First-principles data

MnPdNi2 [P4/mmm, no. 123]
functional: r2SCAN+rVV10
magnetic moment per atom: 1.37 μB/atom

MnFe2Ni [I4/mmm], +1% biaxial strain in the (001) plane
functional: DFT-r2SCAN
remark: doubtful: it relaxed to a cell whose proportions differ from the given one's by over 8%
magnetic moment per atom: 2.44 μB/atom

ZrFe4Pd [F-43m, no. 216]
functional: WC
magnetic moment per atom: 1.41 μB/atom

TiPt3S6Te2 [P3m1, no. 156]
functional: rVV10
magnetic moment per atom: 0.03 μB/atom